When SnPd6Te2(10-10) (space group P-62m, no. 189) (12.9-Å-thick slab) is calculated with PBEsol, the work function Φ is 4.61 eV.
We ran HSE06 on TiMoAlC (space group P63mc) (remark: doubtful: it includes the strain energy of another functional's geometry) and found that its formation enthalpy is -0.60 eV/atom.
When the I_Te defect (4-fold site) in AlCsTe2 (space group C2, no. 5) (site fraction 1/16) is calculated with PBEsol, the energy of substitution is 0.57 eV.
We ran HSE06 on W8Nb3Ta5 (space group Cmm2, no. 35) and found that its formation enthalpy is -0.04 eV/atom.
When the Nb_Mo defect in gamma-sodium molybdate (site fraction 1/4) is calculated with r²SCAN, the total spin magnetic moment of the cell is 1 Bohr magnetons and the max. atomic spin moment ms is 0.229 Bohr magnetons.
We ran PET-OMat-S (machine-learned potential) on the Co_Cr^0 defect in Co3Cr (space group P4/mmm, no. 123) (supercell size: 32 atoms, chemical potential limit: Co-rich) and found that its defect formation energy is 0.24 eV.
When a neutral Mo vacancy (next to 12 Al) in Mo2PtAl9 (space group R3) (48-atom cell, from the pure elements) is calculated with PBEsol, the defect formation energy is 3.26 eV.
We ran PBEsol on Ag2V3TiZr6 (space group I4mm, no. 107) (remark: doubtful) and found that its formation enthalpy is 0.06 eV/atom.
We ran r2SCAN+SOC on CuZr4Sc (space group P4/mmm, no. 123) and found that its density of states within about 0.2 eV of the Fermi energy is 1.153 states/eV per atom.
When MnTlLi2Br6 (space group P-1, no. 2) is calculated with HSE06, the calculated bandgap energy is 0.69 eV.
When VTi2Si6 (space group C222, no. 21) is calculated with SevenNet-0 (machine-learned potential), the bulk modulus K is 160 GPa.
We ran r²SCAN on potassium tetraiodoaurate(001) (space group P21/c, no. 14) (6.8-Å-thick slab) and found that its conduction band minimum below the vacuum level is 4.92 eV.
We ran HSE06 on Zr3Nb3GeSi2 (space group P-62m, no. 189) and found that its V/N is 18.2 Å³/atom.
When the (100) surface of Sr3Al2Sn2 (space group Immm) (8.9 Å film) is calculated with r²SCAN, the work function Φ is 3.35 eV.
We ran r²SCAN on Zr4BN2 (space group Cmcm, no. 63) and found that its density of states within about 0.4 eV of the Fermi energy is 0.394 states/eV per atom.
We ran MACE-MPA-0 (machine-learned potential) on HfLi2Au2Hg (space group Cm) (remark: doubtful: it relaxed to a cell whose proportions differ from the given one's by over 8%) and found that its formation enthalpy is -0.34 eV/atom.
When AuAsTe4(010) (space group C2/m, no. 12) (6.3-Å-thick slab) is calculated with HSE06, the calculated direct gap Eg,dir is 0.277 eV.
When the S_O defect (site 3 of 3) in BiLa3O3 (space group C2/m, no. 12) (doped with 16.7% sulfur) is calculated with rVV10, the calculated widest DOS gap near the Fermi level EF is 0.259 eV and the calculated E_LUMO − E_HOMO is 0.259 eV.
When LAO (space group Imma, no. 74) is calculated with HSE06, the calculated bandgap energy is 5.22 eV. Experimentally, LaAlO3 (perovskite, R-3c) has a band gap of 5.6 eV.
When the V_Se^0 defect in a sheet of InSbSeTe2 (calculated in a cell of 35 atoms) is calculated with HSE06 (remark: doubtful), the ionisation energy is 5.48 eV.
We ran rSCAN on SrH4N2(110) (space group I41/amd, no. 141) (5.8-Å-thick slab) and found that its ionisation energy is 4.39 eV.
We ran r2SCANh on the Na_In defect in TlSe-type GaInTe2 (site fraction 1/8) and found that its calculated widest DOS gap near the Fermi level EF is 0.781 eV and its calculated E_LUMO − E_HOMO is 0.781 eV.
When the Sb_Ti defect in NiAs-type titanium(II) sulfide (site fraction 1/18) is calculated with PBEsol, the density of states within about 0.4 eV of the Fermi energy is 0.603 states/eV per atom.
We ran PBEsol on Y2ScAg (space group P4/mmm) and found that its minimum optical phonon frequency ω_min at the Γ point (imaginary modes negative) is 91.74 1/cm.